First-principles data

Q: What does r²SCAN give for a (11-20)-oriented surface of Sc4GaGeC2 [P-6m2] (8.2 Å slab)?
A: The E_surf is 1.43 J/m².

Q: What does GGA-PBEsol give for a (0001)-oriented surface of Ti2VMo2 [R-3m] (9.0 Å slab)?
A: The E_surf is 2.51 J/m².

Q: What does r²SCAN give for a (110)-oriented surface of MgAu2Bi [P4/mmm] (12.1 Å slab)?
A: The E_surf is 0.59 J/m².

Q: What does GGA-PBEsol give for a (100)-oriented surface of AuCu8 [I4/mmm] (11.6 Å slab)?
A: The E_surf is 1.80 J/m².

Task: estimate the HSE result for a (110)-oriented surface of MgScPtAu [F-43m] (6.9 Å slab) (remark: doubtful: it includes the strain energy of another functional's geometry).
Answer: E_surf 1.15 J/m²

Q: What does BEEF-vdW give for a (110)-oriented surface of Nb4VRu [P4/mmm] (11.2 Å slab) (remark: doubtful: it includes the strain energy of another functional's geometry)?
A: The E_surf is 2.44 J/m².

Q: What does GGA-PBEsol give for a (110)-oriented surface of WO2 (tungsten dioxide) [Fm-3m] (3.5 Å slab)?
A: The E_surf is 1.01 J/m².

Task: estimate the HSE result for a (10-10)-oriented surface of AcOH [R-3m] (6.0 Å slab) (remark: doubtful: it includes the strain energy of another functional's geometry).
Answer: E_surf 1.08 J/m²

Task: estimate the GGA-PBEsol result for a (001)-oriented surface of La3Pt4Ge2 [C2/m] (16.5 Å slab).
Answer: E_surf 0.95 J/m²

Task: estimate the r2SCAN+D3(BJ) result for the (100) surface of NbRhAu [I4mm] (8.4 Å film).
Answer: E_surf 2.88 J/m²

Q: What does HSE give for a (010)-oriented surface of CdSiN2 [Pna21] (10.0 Å slab)?
A: The E_surf is 1.83 J/m².

Q: What does GGA-PBEsol give for a (101)-oriented surface of ZrW4Mo5 [P4/mmm] (6.2 Å slab)?
A: The E_surf is 3.58 J/m².

Q: What does SOGGA give for a (110)-oriented surface of RuIr2NiAl4 [P4mm] (8.4 Å slab) (remark: doubtful: it includes the strain energy of another functional's geometry)?
A: The E_surf is 2.43 J/m².

Task: estimate the r²SCAN result for a (110)-oriented surface of Ba3Au [Cmcm] (12.6 Å slab).
Answer: E_surf 0.45 J/m²

Task: estimate the EAM (force field) result for a (110)-oriented surface of Cu7Al3 [C2/m] (10.7 Å slab).
Answer: E_surf 1.60 J/m²

Task: estimate the DFT-LDA result for the (001) surface of W2Mo [I4/mmm] (9.4 Å film) (remark: doubtful: it includes the strain energy of another functional's geometry).
Answer: E_surf 4.40 J/m²